Computed values

When ordered AlP0.2Sb0.8 [I-4] is calculated with SCAN, the theoretical lowest direct bandgap is 1.764 eV. We ran DD-RSH-CAM on C2Cl16Si6 [P-1] (at 4.5 gigapascals) and found that its theoretical lowest direct bandgap is 7.296 eV. When ordered Cd0.625Hg0.375S [P3m1] (ordered, space group P3m1, 25% unlike pairs) is calculated with TPSSh, the theoretical lowest direct bandgap is 1.076 eV and the median optical transition energy is 5.746 eV. We ran DFT-HSE06 on Rb2CsAsO4 [I-42m] (using the CsK2AsO4 cell parameters) and found that its theoretical lowest direct bandgap is 5.356 eV. We ran DD-PBE0 on NaCs2NF6 [Fm-3m] and found that its theoretical lowest direct bandgap is 6.043 eV. We ran N12-SX on KSeO4 [P-1] and found that its theoretical lowest direct bandgap is 5.504 eV. When CdLiCl3 [C2/m] is calculated with HSE06+D3(BJ), the theoretical lowest direct bandgap is 4.861 eV. When KLiCd3O4 [Cm] is calculated with evGW@r²SCAN, the theoretical lowest direct bandgap is 2.200 eV. When Au2MgF12 [P-4m2] is calculated with N12-SX, the theoretical lowest direct bandgap is 3.770 eV. We ran QSGW on CoCl3 [C2/m] and found that its theoretical lowest direct bandgap is 4.678 eV and its median optical transition energy is 8.862 eV. We ran SCAN+rVV10 on C10H10Au2Cl2N2Se2 [P-1] and found that its theoretical lowest direct bandgap is 2.204 eV. When Ge2S3H2 [R-3] (at 6 gigapascals) is calculated with GW (G₀W₀@PBEsol), the theoretical lowest direct bandgap is 3.303 eV.